Computed values

Formula  Space group  Case  Method  Theoretical electronic band gap [eV]  experiment
NaLiNb<sub>2</sub>Te<sub>4</sub>  C2/m  -  r2SCAN meta-GGA  0.59  -
Pt<sub>4</sub>Pd<sub>5</sub>Zn<sub>4</sub>  -  (110) surface slab, about 14 Å thick (on the ordered crystal's own axes), with Ni for the outermost Pt  GGA-PBEsol  0.00  -
NbMo<sub>3</sub>Al<sub>4</sub>  I4mm  -  GGA-PBEsol  0.00  -
Ba<sub>3</sub>Al<sub>2</sub>GeSi  -  (100) surface slab, about 11 Å thick (on the ordered crystal's own axes), with Cd for the outermost Al  GGA-PBEsol  0.00  -
WReS<sub>4</sub>  Pmmn  -  HSE06 hybrid DFT  0.00  -
Ta<sub>3</sub>Ag<sub>2</sub>  Fmmm  -  HSE06 hybrid DFT  0.00  -
SrGeF  R-3m  (11-20) surface, 8.1 Å film  HSE06 hybrid DFT  0.74  -
(11-20)-oriented MnFePdNi surface  P3m1  6.4 Å film  HSE06 hybrid DFT  0.00  -
(110)-oriented LaInPo<sub>2</sub> surface  Amm2  9.7 Å film  HISS+SOC  0.64  -
(010)-oriented Cs<sub>2</sub>NaVO<sub>4</sub> surface  P2<sub>1</sub>/m  15.3 Å film  HSE06 hybrid DFT  4.90  -
RbCrSe<sub>2</sub>  R3m  -  SCAN+rVV10  1.38  -
(100)-oriented AgCd<sub>2</sub>AlO<sub>4</sub> surface  I-42m  7.6 Å film  HSE06 hybrid DFT  1.60  -
(100)-oriented NbRu<sub>3</sub> surface  I4/mmm  7.7 Å film  HSE06 hybrid DFT  0.00  bulk NbRu3 (phase not stated): band gap 0 eV (a metal, no gap)
CoPt<sub>3</sub>Se<sub>8</sub>  R-3m  isolated sheet, 2 layers  HISS  0.00  -
MgGa2Al2  I4/mmm  (100) surface, 4.1 Å film  HISS  0.00  -
Pd5Ag  Cmmm  (010) surface, 5.9 Å film  HSE06 hybrid DFT  0.00  -